Sr2AgMg (Amm2) was studied in DFT-r2SCAN, where its V/N equals 35.5 Å^3/atom.

Within PET-OMat-S+D3(BJ) (machine-learned potential), BaZrO3 (I4/mcm) (ε_biax = +1.5% in the (001) plane) (remark: doubtful) is found to have an E_strain of 6.400 meV per atom and a mean biaxial stress (tension positive) of 4.550 GPa.

Ta4Pt3 (P6/mmm) was studied in DFT-r2SCAN, where its V/N equals 16.7 Å^3/atom.

Within DFT-HSE06, MoP2 (Cmc21) is found to have an electronic DOS in a window of about ±0.2 eV centered on the Fermi energy of 0.116 states/eV per atom.

RbK3Zn2As2H2 (Pm) was studied in evGW@r2SCAN, where its computed direct band gap equals 3.371 eV.

Within DFT-r2SCAN, Cd2Mn3SSe4 (R3m) (remark: not the ground state) is found to have a V/N of 26.3 Å^3/atom.

Si6MoWCo4 (I4/mmm) was studied in DFT (LDA), where its electronic DOS in a window of about ±0.4 eV centered on the Fermi energy equals 0.729 states/eV per atom.

Within DFT-HSE06, AgIn4AlSe8 (P-42m) is found to have a computed direct band gap of 1.514 eV.